Calculated properties

With PBE, we obtain for In3P2As [C222] (+0.5% uniaxial strain along [010]) an average volume per atom of 27.5 Å³/atom.